At the r2SCAN+rVV10 level, the band of the rock of CH3 bonded to Al and Ru (the higher in wavenumber of 2 such; one mode per cell) at the reacting site after the step AlMe3 → AlMe2* + Me* on bare Ru(0001) (1.0 nm² cell) (remark: not checked against measurements; the product may have lower forms) shows an IR band intensity per simulation cell (electric field along the surface normal) of 0.0 km/mol.
At the DFT (LDA) level, Pca2₁ ZrO2 with 6.25% Ta on cation sites and 3.12% N on anion sites (stress-free, one quasi-random Zr30Ta2O62N2 cell, uniform polarization reversal through the tetragonal structure) (remark: the same calculation in r2SCAN+rVV10 missed its lab check; real films switch at far lower fields) shows an intrinsic coercive field for forward switching, from the steepest slope of the energy path of 10.6 MV/cm and an intrinsic coercive field from max. dE/dP along the path, backward switching of 11.5 MV/cm.
According to r2SCAN with HSE06 band edges, an interstitial N atom in MgZnO2 (Pmc2_1, no. 26) (an ordered alloy, in the growth that favours it most, with chemical potentials relative to the elements of -1.03 eV for N) (remark: a lower state may be missing; not checked against measurements) has a defect formation energy of the +1 charge state for E_F at the valence band edge of 2.85 eV, a defect formation energy of the 0 charge state for E_F at the valence band edge of 5.21 eV, a defect formation energy of the -1 charge state for E_F at the valence band edge of 8.70 eV and a midgap formation energy of 4.78 eV.
At the DFT-r2SCAN level, a Sn-site vacancy neighboring a F substitutional on O in alpha-tin monoxide (charge -1, atom: F with 3 Sn at 2.27 to 2.34 Å and 4 O at 2.62 to 2.86 Å, part of the defect) shows a F Bader charge q (ground state) of -0.81 e.
According to rev-vdW-DF2, an ordered monolayer of the thiol C7H8S (R-SH → RS* + ½ H2, R = benzyl) on clean Ir(111) (5.24 molecules per nm², 2 per cell) (remark: not checked against measurements) has a bare-surface work function Φ_0 of 5.78 eV.
According to ωB97M-V//ωB97X-D3(BJ), the gas-phase ligand exchange Ti(N(CH3)2)2Cl2 + Si2H6 → TiH(N(CH3)2)2Cl + SiH3SiH2Cl has an Eckart κ(T) for the highest transition state at T = 100 °C of 1, an Eckart κ(T) for the highest transition state at T = 200 °C of 1, an Eckart κ(T) for the highest transition state at T = 300 °C of 1 and an Eckart κ(T) for the highest transition state at T = 400 °C of 1.
At the one-shot HSE06 on r2SCAN+rVV10 orbitals and geometries level, a freestanding (001)-oriented Hf0.5Zr0.5O2 thin film 6 cation layers thick, cut from the ferroelectric orthorhombic Pca2_1 phase (polar axis c, Hf and Zr in alternate planes, 1×2 cell, with 2 × (OH⁻ added on the positive face and H⁺ added on the negative face), doped with 2 Nd for Hf and 1 O vacancy per 53 Å² cell, dopants in the outermost cation layer at the polarization's negative face) (remark: not checked against measurements; sensitive to the arrangement of H; the k-mesh can miss a band edge; 4f levels left out) shows an ionization potential of the positively poled surface of 7.44 eV, an IP (P⁻ surface) of 6.09 eV, an electron affinity (positive polarization face) of 2.27 eV, a depth of the conduction band minimum below the vacuum level of the negative polar face of 0.92 eV and a theoretical electronic band gap (counting any surface states) of 5.18 eV.
At the DFT-r2SCAN level, amorphous indium gallium zinc oxide (In:Ga:Zn = 4:2:3 in atomic ratio) with interstitial oxygen (at a site where it rests at charge 0 as a peroxide ion, with O bonded to In at 2.14 Å, In at 2.25 Å, In at 2.34 Å, and O bonded to In at 2.15 Å, Fermi level at the conduction band minimum, against ½O2) (remark: a learned potential made the glass; not checked against measurements, and a related check on crystals missed; one site in one model; includes a lasting rearrangement of the glass) shows a ΔE_f (charge -2) of -0.12 eV.
According to PBEsol ΔSCF on r2SCAN+rVV10 geometries, an O atom (in C4H10GaO3; bonded to C and O) of the adsorbed product of the step O-GaEt2* + O3 → O-GaEt(CH2CH2-OOOH)* (earlier: GaEt3 binds at O-H and loses Et as C2H6) on α-cristobalite SiO2(101) with 4.9 Q³ silanols/nm² (coverage 0.61 per nm²) (remark: not checked against measurements; the product may have lower forms; less sure, as electrons probably drifted into a level that the hole pulls down) has an O 1s BE shift (reference: O attached to O in O3 vapor) of -2.99 eV.
According to HISS, Zn on In's site next to interstitial H in bixbyite In2O3 (Ia-3) (on the In site with 6 O neighbours at a mean 2.19 Å, net spin 1 μB at charge +1 and 0 μB at charge 0, in a metastable form at charge 0) (remark: the host also self-traps holes; such values missed their lab check) has a vertical photoionization energy for hole emission from charge state +1 of 2.38 eV.
At the r2SCAN+rVV10 level, the H-covered 4H-SiC(000-1) face (H:C = 1:1 in the top layer) after 3.1 H per nm² are replaced by I (0.98 nm² cell) (remark: on the hexagonally stacked one of this polytype's two terraces) shows a mean net atomic charge (Bader) before modification, surface C that gains 1 added I neighbors of -2.19 e, a mean Bader charge of surface C bonded to 1 added I, after modification of -2.22 e, a mean C–Si back-bond length before modification, for back bonds that stay intact, surface C bonded to 1 of the added I of 1.873 Å and an average length of the unbroken C–Si back bonds after surface modification, for surface C atoms with 1 added I attached of 1.884 Å.
At the harmonic transition-state theory on r2SCAN+rVV10//rev-vdW-DF2 level, the reaction Rh(hfac)(CO)2* → Rh(hfac)(CO)* + CO* on Rh(211) precovered with 5.6 CO per nm² (1.78 nm² cell, hfac: hexafluoroacetylacetonate) (remark: the same calculation in rev-vdW-DF2 missed its lab check on clean surfaces' barriers; the slab's lower magnetic state isn't used; may be too fast, as any rise to the separated fragments isn't counted) shows a log₁₀ of the forward rate constant k_f (s⁻¹) at 200 °C of 12.7, a log₁₀ of the forward rate constant k_f (s⁻¹) at 300 °C of 12.7, a log₁₀ of the forward rate constant k_f (s⁻¹) at 400 °C of 12.8 and a log10(reaction probability per collision from the gas) at 300 °C, site blocking by the layer ignored of 0.0.